WMoTe4 (Pnma) / vdW-DF-cx / formation energy per atom: -0.16 eV/atom
CsScSe₂ (No. 194) / r²SCAN+rVV10 / formation energy per atom: -1.86 eV/atom